Computed values

With DFT-HSE06, we obtain for tetragonal (P42/nmc) Hf0.5Zr0.5O2 co-doped with Al on 3.12% and Ga on 3.12% of the cation sites, with compensating vacancies on 1.56% of the O sites (stress-free, one quasi-random Hf15Zr15AlGaO63 cell) (remark: not checked against measurements; the tetragonal cell is distorted, and is tetragonal only on average; the cell is held, and may deform if free) an ε_∞ (mean) of 4.50.
Calculations on HfRh3B (Pm-3m) (r2SCAN structure) with PBEsol + Boltzmann transport with a constant relaxation time (remark: the same calculation in r2SCAN missed its lab check on Hall coefficients for a constant mean free path; its Fermi surface is small, so slight doping could change this greatly; it has a gap, or nearly one, in some functional, so may be no metal; the mean Hall coefficient's sign depends on the scattering that is assumed) yield an ordinary Hall coefficient R_0 in the weak-field limit at 295 K (negative for electron-like carriers) of -44.9 ×10⁻¹⁰ m³/C.
Calculations on the reaction CH3CH(CH3)NC(CH3)NC(CH2)CH3* → CH3CH(CH3)NC(CH3)N* + CH3CCH2* on Al-terminated θ-CuAl2(001) with harmonic transition-state theory on rev-vdW-DF2 (remark: this method missed its lab check on barriers) yield a 200 °C forward rate constant, log10(k/s⁻¹) of 3.9, a 300 °C forward rate constant, log10(k/s⁻¹) of 5.7, a 400 °C forward rate constant, log10(k/s⁻¹) of 6.9 and a base-10 logarithm of the per-site reverse rate constant in s⁻¹ at 300 °C and unit coverages of -5.5.
With r²SCAN+rVV10, we obtain for tetragonal (P4mm) BaTiO3(001) sandwiched between short-circuited Ag(001) electrodes (16 cation planes thick, ending in TiO2 below and BaO above, fcc Ag strained to fit the film, abrupt single-domain model, polarized toward the top interface, reached by spontaneous reversal from the opposite polarity, planes counted from the interface that the polarization points away from) (remark: not checked against measurements) an out-of-plane polar shift between the cation and anion sublattices at cation layer 7 of 0.14 Å, an out-of-plane polar shift between the cation and anion sublattices at cation layer 8 of 0.12 Å, an out-of-plane polar shift between the cation and anion sublattices at cation layer 9 of 0.14 Å, an out-of-plane polar shift between the cation and anion sublattices at cation layer 10 of 0.12 Å, an out-of-plane polar shift between the cation and anion sublattices at cation layer 11 of 0.14 Å and an out-of-plane polar shift between the cation and anion sublattices at cation layer 12 of 0.12 Å.
With PBEsol in Quantum ESPRESSO on r²SCAN+rVV10 geometries, we obtain for the NbN/GaN/NbN stack in short circuit ((0001)-oriented wurtzite film, Nb-terminated (111) electrodes) (8 cation planes thick, rock-salt NbN strained to fit the film, single domain) (remark: the same calculation in HSE06 missed its lab check; an interface reacted; a band edge is near the Fermi level in r2SCAN+rVV10, so carriers may spill into the film; in GaN, electron barriers came out too high and hole barriers too low) an electron Schottky barrier height with polarization pointing away from the interface of 0.47 eV, an n-type SBH (polarization into the interface) of -0.07 eV, a hole barrier Φ_h at the interface with negative bound polarization charge of 1.48 eV and a hole barrier Φ_h at the interface with positive bound polarization charge of 2.02 eV.
Calculations on the gas-phase ion-pair formation e⁻ + ZrCp(NMe2)2 → ZrCp(NMe2)⁺ (rearranged) + NMe2⁻ + e⁻ with ωB97M-V//ωB97X-D3(BJ) (remark: not checked against measurements) yield a thermochemical threshold at 0 K of 8.58 eV.
With LAK ΔSCF on r²SCAN geometries, we obtain for the nearest metal to an H on metal at interstitial H (charge -1) in amorphous InGaZnO4 of low density (4.75 g/cm³) (remark: not checked against measurements; a learned potential made the glass; most sites include a lasting rearrangement of the glass; most sites probably have a lower form) a Zn 2p binding energy shift scatter (1σ, 7 sites where the selected atom is Zn) of 0.45 eV.
Calculations on gaseous SbH2(OiPr) (name: dihydrido(isopropoxo)antimony) with binary-encounter-Bethe (BEB) theory on Hartree-Fock orbitals with an ωB97M-V threshold (remark: not checked against measurements) yield a k_ion (Maxwellian electrons, k_BT = 2 eV) of 3.3e-16 m³/s, a k_ion (Maxwellian electrons, k_BT = 3 eV) of 2.8e-15 m³/s, a k_ion (Maxwellian electrons, k_BT = 5 eV) of 1.8e-14 m³/s and a k_ion (Maxwellian electrons, k_BT = 10 eV) of 9.8e-14 m³/s.